DFT results

compound; space group; case; method; remark; result
trigonal BaMgAg2Al2; P-3m1, No. 164; -; PBEsol; -; mean density of states in a window of roughly ±0.2 eV centred on EF 0.500 states/eV per atom
tetragonal Ti3Zn2Al; P4/mmm, No. 123; -; r2SCAN+SOC; -; mean density of states in a window of roughly ±0.2 eV centred on EF 0.918 states/eV per atom
monoclinic Pd5Sn; C2, No. 5; -; PBEsol; doubtful: it relaxed to a cell whose proportions differ from the given one's by over 8%; "mean density of states in a window of roughly ±0.2 eV centred on EF 0.637 states/eV per atom; VRH shear modulus G 51.53 GPa; polycrystalline Young's modulus (Hill) 141.7 GPa; Poisson's ratio (Hill) 0.374; speed of sound (longitudinal, polycrystalline) 4.669 km s⁻¹; shear sound speed (polycrystalline) 2.091 km s⁻¹"
Cd2Zn3; P-3m1; -; SOGGA; -; mean density of states in a window of roughly ±0.2 eV centred on EF 0.220 states/eV per atom
L12 NbIr3; -; +3% uniaxial strain along [111]; WC; -; "mean density of states in a window of roughly ±0.2 eV centred on EF 0.417 states/eV per atom; average Fermi velocity 5.897 10⁵ m/s; energy relative to the unstrained structure 24.19 meV per atom; applied uniaxial stress (σ > 0 for tension) 17.18 GPa"
trigonal In2Te; P-3m1, No. 164; -; HSEsol+SOC; -; mean density of states in a window of roughly ±0.2 eV centred on EF 0.312 states/eV per atom
La2ScGe2; Immm; -; mBEEF; -; mean density of states in a window of roughly ±0.2 eV centred on EF 0.876 states/eV per atom
tetragonal Pt2CuAl; P4/mmm, No. 123; -; OFR2; -; "mean density of states in a window of roughly ±0.2 eV centred on EF 0.192 states/eV per atom; average Fermi velocity 6.284 10⁵ m/s"
1T-VS2; P-3m1; +3.38% shear strain between [11-20] and [0001]; LDA; -; "mean density of states in a window of roughly ±0.2 eV centred on EF 0.658 states/eV per atom; average Fermi velocity 3.541 10⁵ m/s; max. atomic spin moment ms 0.000 μB; energy relative to the unstrained structure 1.586 meV per atom; shear stress component 0.961 GPa"
tetragonal BaSi2; I41/amd, No. 141; -; r2SCAN; -; "mean density of states in a window of roughly ±0.2 eV centred on EF 0.312 states/eV per atom; ⟨ρλ⟩ (orientational average) 33.43 10⁻¹⁶ Ω m²; ρλ figure of merit for basal-plane transport 29.51 10⁻¹⁶ Ω m²; (ρλ)_c 45.53 10⁻¹⁶ Ω m²"
cubic PdMn7; Fm-3m, No. 225; -2% biaxial strain in the (001) plane; HSE06; -; "mean density of states in a window of roughly ±0.2 eV centred on EF 0.395 states/eV per atom; DOS spin polarization near EF 37.37 %; max. atomic spin moment ms 3.553 μB"
orthorhombic PdNiSi2; Pmm2, No. 25; -; r2SCAN+rVV10+SOC; -; "mean density of states in a window of roughly ±0.2 eV centred on EF 0.265 states/eV per atom; average Fermi velocity 6.513 10⁵ m/s"
HfZrCu; I4mm; -; MS2; -; "mean density of states in a window of roughly ±0.2 eV centred on EF 0.546 states/eV per atom; average Fermi velocity 3.790 10⁵ m/s"
rhombohedral Y4Te3; R-3m, No. 166; -; LDA; -; mean density of states in a window of roughly ±0.2 eV centred on EF 0.606 states/eV per atom
tetragonal Mg3Sc2Ru; P4/mmm, No. 123; -; r2SCAN+SOC; -; mean density of states in a window of roughly ±0.2 eV centred on EF 0.406 states/eV per atom
hexagonal BaRuTe; P-6m2, No. 187; -; PBEsol; -; "mean density of states in a window of roughly ±0.2 eV centred on EF 1.139 states/eV per atom; directionally averaged bare plasma frequency 4.330 eV; bare in-plane plasma frequency ωp,ab 5.262 eV; free-carrier plasma energy in the c direction 0.929 eV; ⟨ρλ⟩ (orientational average) 12.07 10⁻¹⁶ Ω m²; ρλ figure of merit for basal-plane transport 8.195 10⁻¹⁶ Ω m²"
cubic PtAl; Pm-3m, No. 221; on the lattice of PtCu; HSE06; -; "mean density of states in a window of roughly ±0.2 eV centred on EF 0.266 states/eV per atom; average Fermi velocity 11.35 10⁵ m/s"
tetragonal ZrV2N; P4/nmm, No. 129; -; LDA; -; mean density of states in a window of roughly ±0.2 eV centred on EF 0.845 states/eV per atom
C15 HfV2; Fd-3m, No. 227; -; HSE06; -; mean density of states in a window of roughly ±0.2 eV centred on EF 1.892 states/eV per atom
hexagonal MoAs; P-6m2, No. 187; -3% uniaxial strain along [0001], other dimensions held; r2SCAN; -; "mean density of states in a window of roughly ±0.2 eV centred on EF 0.456 states/eV per atom; average Fermi velocity 5.368 10⁵ m/s; directionally averaged bare plasma frequency 5.001 eV; bare in-plane plasma frequency ωp,ab 4.779 eV; free-carrier plasma energy in the c direction 5.416 eV; ⟨ρλ⟩ (orientational average) 12.19 10⁻¹⁶ Ω m²"
Ca4GeAs; P4/mmm; -; optB88-vdW; -; mean density of states in a window of roughly ±0.2 eV centred on EF 0.460 states/eV per atom
tetragonal Al2Y; I4/mmm, No. 139; on the lattice of Mg2Y; optB88-vdW; -; "mean density of states in a window of roughly ±0.2 eV centred on EF 0.939 states/eV per atom; average Fermi velocity 5.065 10⁵ m/s"
cubic Ti3Ge; Pm-3n, No. 223; -; revTPSS; -; mean density of states in a window of roughly ±0.2 eV centred on EF 1.483 states/eV per atom
trigonal HfZrSnC; P-3m1, No. 164; -; LDA; -; mean density of states in a window of roughly ±0.2 eV centred on EF 0.368 states/eV per atom